Within HSE06 at r²SCAN's lattice, the B_Si–Si_Hf pair in zircon-type hafnium silicate (charge -2, Cs symmetry) is found to have a ⟨d(B–O)⟩ over 2 O neighbors of the defect B of 1.456 Å.